Computed values

According to r2SCAN+rVV10, Ti4Te5 in P-1 (no spin) has a mean atomic volume of 23.5 Å³ per atom.
At the r2SCAN+U level, ferrous molybdate (FeMoO4) in Cmmm, orthorhombic shows a mean atomic volume of 10.8 Å³ per atom.
According to DFT-r2SCAN, Ba3 N4 Zn3 in P1, triclinic (nonmagnetic calculation) has a mean atomic volume of 21.4 Å³ per atom.
According to r2SCAN+rVV10, Ga1 Sb2 Sc1 in Pmn21, orthorhombic has a mean atomic volume of 26.8 Å³ per atom.